| formula | space group | system | functional | remark | result | measured |
|---|---|---|---|---|---|---|
| Ra₂TeF₂ | #139 | - | hybrid DFT (HSE06) | - | volume 29.2 Å³ per atom | - |
| MoRu₂Ni₂ | #42 | - | DFT (r2SCAN) | - | elastic Debye temperature 457.8 K | - |
| Cu2Hg4Al2Te3Se5 | Pm | - | DFT (r2SCAN) | - | mean distance from Te to its 4 nearest neighbours 2.701 Å; mean distance from Se to its 4 nearest neighbours 2.576 Å | - |
| HgZn2S3 | R3m | Cu substituting for Zn (site 1 of 2), 1 in 8 | DFT (PBEsol) | doubtful | calculated widest gap near the Fermi level 0.603 eV | - |
| Y6MnAs2 | P-62m | (10-10) surface, 20.2 Å film | DFT-LDA | - | net moment 0.04 μB per atom | - |
| (110) Zn₂OS surface | #122 | 3.5 Å thick layer | rMS-RPBEl | - | calculated band gap 2.97 eV | ZnO0.5S0.5 (alloy): band gap = 2.6 eV (films by pulsed laser deposition and ALD) |
| copper sulfate | - | N-for-O substitution (N_O) (1-fold site) in a sheet, 1 out of 16 | SOGGA | not the ground state | net spin moment of the cell 3 μB; largest spin moment on one atom 0.524 μB | - |
| Hf3Rh2NiInAl2 | Cm | neutral Hf vacancy (site 2 of 2), 27-atom cell | WC | - | density of states within about 0.4 eV of the Fermi level 0.591 states/eV per atom | - |
| Sn₃S₄Se₂ | #146 | - | rVV10 | - | elastic constant C13 17.98 GPa; elastic constant C33 32.55 GPa; elastic constant C44 9.62 GPa; Poisson's ratio (Hill average) 0.272 | - |
| InGa4As4Sb | Imm2 | Te substituting for Sb, 1 in 5 | DFT (r2SCAN) | doubtful | substitution energy 0.09 eV | - |
| (110) Cr₃Pd₂ surface | #139 | 3.9 Å thick layer | hybrid DFT (HSE06) | doubtful: the cells may be in different spin or electronic states, so their differences needn't come from the stated change | work function 4.92 eV | - |
| (100) D022-TiNi₃ surface | - | 5.3 Å thick layer | DFT (PBEsol) | - | density of states within about 0.2 eV of the Fermi level 1.089 states/eV per atom | - |